{"formula": "gaseous RhBr⁻", "case": "doublet, anion of: rhodium monobromide", "xc": "ωB97X-D3(BJ)", "Hirshfeld charge on Rh [e]": -0.45, "Hirshfeld charge on Br [e]": -0.55, "unpaired spin population on rhodium from Hirshfeld analysis": 0.98, "unpaired spin population on bromine from Hirshfeld analysis": 0.02}
{"formula": "oxidation of the Ge-Si bond in the SiGe cluster model GeH2(SiH3)-SiH3 by aqueous peracetic acid", "case": "concerted oxidation with 3 additional explicit waters, etchant concentration 1 mol L⁻¹", "xc": "LC-ωPBE-D3(BJ)/SMD//B3LYP-D4", "remark": "this method missed its lab check", "Gibbs energy change ΔG for forming the prereaction complex from the separated reactants at 25 °C [kJ/mol]": 21.1, "Gibbs energy of the transition state relative to the separated reactants (Ge-O forms, Si-O forms, Ge-Si breaks, O-O breaks and 2 H transfers, 25 °C) [kJ/mol]": 129.2, "ΔG of the product complex vs. separated reactants (25 °C) [kJ/mol]": -395.4}
{"formula": "p(2×1)-O/Mo(110) (0.5 ML, threefold hollow)", "case": "Mo atom (bonded to 2 O and 2 Cl, and to O and Mo of the surface) of intact adsorbed MoO2Cl2, surface concentration Γ = 0.89 nm⁻²", "xc": "RPBE ΔSCF on r²SCAN+rVV10 geometries", "remark": "not checked against measurements; partly dissociated, with a bond stretched by over 18%; less sure for a transition metal in a compound", "chemical shift of the molybdenum 3d5/2 binding energy relative to Mo with 2 O and 2 Cl neighbours in MoO2Cl2 vapour, with the surface's pre-adsorption work function added [eV]": -4.60}
{"formula": "Ti_Si in IrSi(011) (Si termination, depth 4.5 Å)", "case": "unit cell with b < a < c", "xc": "rev-vdW-DF2", "remark": "a whole plane shifted sideways, so it may depend on the slab's size", "vertical position of Ti above the clean surface's outermost atoms [Å]": -4.53, "off-center displacement of Ti [Å]": 0.57, "Ti–Ir NN distance [Å]": 2.43, "Ti–Si NN distance [Å]": 2.84, "Ti Bader charge [e]": 1.42, "largest host-lattice atomic displacement u_max [Å]": 0.58}
{"formula": "monoclinic P21/c HfO2 with 6.25% cation-site Mn doping and 3.12% of O sites vacant for charge compensation", "case": "zero stress, one Hf30Mn2O62 special quasirandom structure (SQS)", "xc": "r²SCAN+rVV10", "β angle [deg]": 99.1, "unit-cell volume per cation site [Å3]": 34.28, "spin-only net moment per cell, calculation started from ferromagnetic alignment [μ_B]": 10}
{"formula": "gas-phase dissociation RhCp(CO)(NCMe)⁺ → RhCp(CO)⁺ + MeCN", "case": "NCMe: acetonitrile", "xc": "ωB97M-V//ωB97X-D3(BJ)", "remark": "not checked against measurements", "energy change on dissociation at 0 K [eV]": 1.99}
{"formula": "tetragonal (P42/nmc) Hf0.5Zr0.5O2 with Te on 3.12% of the cation sites", "case": "stress-free, one quasi-random Zr16Hf15TeO64 cell", "xc": "HSE06", "remark": "not checked against measurements; the tetragonal cell is distorted, and is tetragonal only on average", "calculated band gap (counting any defect levels) [eV]": 4.88}
{"formula": "reaction InCl(NH2)2(g) + e⁻ → In(NH2)2⁺(g) + Cl(g) + 2e⁻", "xc": "r²SCAN-D4//ωB97X-D3(BJ)", "remark": "not checked against measurements", "thermochemical threshold E_th(0 K) [eV]": 10.73}
{"formula": "O vacancy in the vicinity of the a-In3GaZn2O8/a-Al2O3 interface", "case": "d = 4.2 Å from interface 2 into a-In3GaZn2O8, local coordination 3 × In", "xc": "HSE06", "remark": "one site in one model; one charge is only metastable; the glass itself may hold the carrier; the defect moves or rebonds away from this site; not converged with the cell's size; a lower structure may be missing; this method missed its lab check; includes rebonding", "mass-weighted displacement ΔQ between charge states +2 and 0 [amu^½ Å]": 31.5}
{"formula": "monoclinic ZrO2", "sg": "No. 14", "case": "C in an interstitial position (C_i), charge +1, spin 1/2, about C1 symmetry, nucleus: O with 3 Zr at 2.02 to 2.13 Å, 2.56 Å from the atom with the most spin", "xc": "DD-PBE0 on HSE06 geometries", "remark": "this charge is never the stable one; the sign means little, as η is near 1", "C_Q(¹⁷O) [MHz]": -0.76}
{"formula": "amorphous SiO2 film surface with an areal OH density of 4.1/nm²", "case": "reaction O-H* + Ta(NMe2)5 → O-Ta(NMe2)4* + HNMe2 (Ta(NMe2)5 = pentakis(dimethylamido)tantalum), cell footprint 1.45 nm²", "xc": "r²SCAN+rVV10", "remark": "this method missed its lab check on barriers; a lower path may exist; one patch of a glass that a learned potential made; the slab has a lower form", "reaction barrier from the adsorbed state [eV]": 0.02, "transition-state energy relative to the separated reactants [eV]": -1.22}
{"formula": "reaction C2H4* → 2 CH2* on Si-terminated C54-TiSi2(111)", "xc": "RPBE//rev-vdW-DF2", "remark": "not checked against measurements", "Δ_rE for separately adsorbed species [eV]": 0.37}
{"formula": "non-crystalline In–Ga–Zn oxide with [In]:[Ga]:[Zn] = 3:1:1", "case": "O atom (of a hydroxyl; neighbours In at 2.14 Å (which has 6 O), In at 2.17 Å (6 O); H at 0.968 Å; 0.97 Å from the defect) at interstitial H (charge -1; as a hydroxyl; nearest metals In at 2.7 Å, In at 2.8 Å, In at 2.9 Å, Ga at 2.9 Å and Zn at 3.1 Å)", "xc": "LAK on r²SCAN geometries", "remark": "such values missed their lab check; a learned potential made the glass; it may ionize in a larger cell; metals trap two of the electrons, and in HSE06 such forms are almost never as stable as charge +1; includes a lasting rearrangement of the glass", "C_Q(¹⁷O) [MHz]": -7.18, "electric-field-gradient (EFG) asymmetry η": 0.72}
{"formula": "InGaZnO4 quenched into the amorphous state at 3 K ps⁻¹", "case": "Zn atom (bonded to 4 O; 3.71 Å from the defect) at an O vacancy (charge 0; the missing O was bonded to 3 In and 1 Zn; nearest metals In at 1.4 Å, In at 2.0 Å, In at 2.7 Å, Zn at 2.7 Å and Ga at 3.1 Å)", "xc": "LAK on r²SCAN geometries", "remark": "such values missed their lab check; a learned potential made the glass; it may ionize in a larger cell", "⁶⁷Zn NMR quadrupolar coupling parameter C_Q [MHz]": 17.5}
{"formula": "gas-phase ion-pair formation e⁻ + NHSiMe3 → (CH3)2SiNH⁺ + CH3⁻ + e⁻", "case": "parent molecule: trimethylsilylaminyl radical", "xc": "PBE0-D3(BJ)//ωB97X-D3(BJ)", "remark": "not checked against measurements", "thermochemical threshold E_th(0 K) [eV]": 10.08}
{"formula": "the aqueous cleavage of the Si-C bond of Si(OSiH3)3-CH3 (a cluster model of a low-k organosilicate) by acid hydrolysis with H3O⁺", "case": "3 further explicit waters, etchant at 1 mol/L, direct path with no adduct", "xc": "r²SCAN-D4/SMD//B3LYP-D4", "remark": "this method missed its lab check; the change with temperature is unreliable; probably too high, as the hydronium must stay beside the bond", "log10 of the Eyring rate constant per bond (s⁻¹) at 80 °C and 1 M etchant": -17.0, "log10 of the Eyring rate constant per bond (s⁻¹) at 160 °C and 1 M etchant": -13.2}